Simulation summary

compound & space group & system & functional & remark & isotropic part of the ¹⁷O hyperfine tensor [MHz] & anisotropic ¹⁷O hyperfine coupling constant b (A∥ = a + 2b) [MHz] & quadrupolar coupling constant χ of oxygen-17 [MHz] & N↑ − N↓ in the atom's Voronoi cell [electrons] \\
\hline
monoclinic HfO$_{2}$ & P2$_{1}$/c & Lu–Lu defect pair (Lu$_{\mathrm{Hf}}$–Lu$_{\mathrm{Hf}}$), charge -1, spin 1/2, about C1 symmetry, nucleus: O with 3 Hf at 2.05 to 2.15 Å, 2.68 Å from the atom with the most spin & DD-PBE0 on HSE06 geometries & this charge is never the stable one & -12.8 & -13.3 & -1.51 & 0.077 \\
theta-Al$_{2}$O$_{3}$ & C2/m & Si–vacancy defect pair (Si$_{\mathrm{Al}}$–v$_{\mathrm{O}}$), charge 0, spin 1/2, on the Al site with 4 O at a mean 1.77 Å and the O site with 3 Al at a mean 1.79 Å, about C1 symmetry, nucleus: O with 3 Al at 1.76 to 1.86 Å, 3.36 Å from the atom with the most spin & PBEsol on HSE06 geometries & - & -35.6 & -2.29 & 4.00 & 0.022 \\